First-principles data

Within hybrid DFT (HSE06), a two-dimensional structure of molybdenum telluride MoTe2 (+2.4% equibiaxial in-plane strain) is found to have an electron affinity of 4.01 eV.